* As1 Co1 Zn1 (P4/nmm): r2SCAN + SOC magnetocrystalline anisotropy constant -0.33 MJ/m³, MAE -0.087 meV per magnetic atom
* Cr1 H4 Li1 (I41/amd): r2SCAN + SOC magnetocrystalline anisotropy constant -0.032 MJ/m³, MAE -0.0081 meV per magnetic atom
* Au4 Cu1 Zn4 (I4/mmm): r2SCAN abs(CQ) for Au 57.0 MHz, highest nuclear quadrupole resonance frequency of gold 29.4 MHz
* Co4 Ga1 Mn15 (P4/mmm): r2SCAN + SOC magnetocrystalline anisotropy constant 0.31 MJ/m³, MAE 0.027 meV per magnetic atom, anisotropy field 0.77 T, magnetic hardness parameter √(K/(μ₀M_s²)) 0.62, upper limit of the energy product 207 kJ/m³
* Gd1 K1 O3 Pd1 (C2/m): r2SCAN + SOC magnetocrystalline anisotropy constant 0.30 MJ/m³, MAE 0.17 meV per magnetic atom
* NiAuF5 (C2/c), 197Au Mössbauer spectrum: r2SCAN quadrupolar splitting for Au -2.80 mm/s, Vzz(Au) -25.5 ×10²¹ V/m², quadrupole asymmetry parameter for gold 0.46
* InxAl1−xN (x = 0.1875)/In0.0625Al0.5Ga0.4375N heterojunction, strained to GaN (0001): HSE06 + SOC (remark: the electron barrier from the first layer into the second missed its lab check) conduction band lineup (In0.0625Al0.5Ga0.4375N measured from In0.1875Al0.8125N) 0.030 eV, theoretical bandgap of In0.1875Al0.8125N 3.908 eV
* C26H26Cu2N8O8 (P-1): r2SCAN+rVV10 monolayer total magnetic moment 2 μB per formula unit